Computed values

| Crystal | Space group | System | Functional | Remark | Electron effective mass m* [m_0] |
|---|---|---|---|---|---|
| magnesium dichloride | - | 2D sheet | DFT (PBE) | - | 0.41 |
| In6AlP5As2 | R3m | - | DFT (PBEsol) | - | 0.04 |
| elpasolite Cs2KInF6 | Fm-3m | +3% shear strain between [110] and [001] | DFT (LDA) | - | 0.67 |
| Li2NbSbO6 | R3 | - | DFT (PBE) | doubtful | 0.84 |
| ScGe2SbTe5 | #156 | - | GLLB-SC | - | 0.58 |
| HfSnO4 | P-4m2 | - | DFT (r2SCAN) | - | 0.31 |
| ordered MgGa0.5Al1.5O4 | #8 | - | PBE+D3(BJ) | - | 0.33 |
| Hf2SnSiO8 | I-4m2 | -1.5% biaxial strain in the (001) plane | DFT (PBE) | - | 0.55 |
| InNa2Cl3 | #164 | - | DFT (PBEsol) | - | 0.79 |
| NbBiLi2O6 | #146 | +1% uniaxial strain along [0001] | DFT (PBEsol) | - | 0.75 |
| ordered InP0.5As0.5 | #216 | - | DFT (r2SCAN) | - | 0.04 |
| ordered Ge1.5Sn1.5N4 | #174 | - | DFT (PBEsol) | - | 0.15 |